Simulation summary

compound & symmetry & case & functional & magnetic moment [μB/atom] \\
\hline
Na$_3$LiMn$_8$O$_{16}$ & Pm & - & PBE+U & 1.00 \\
CsMn$_2$P$_2$ & I4/mmm & under biaxial strain of +1.6% in the (001) plane & DFT-PBEsol & 0.70 \\
LiCu$_2$F$_5$ & Cmcm & +2.4% [001] uniaxial strain, lateral dimensions fixed & DFT-PBEsol & 0.25 \\
FeNiB$_2$ & I$\bar{4}$m2 & under biaxial strain of +3.6% in the (100) plane & DFT (LDA) & 0.26 \\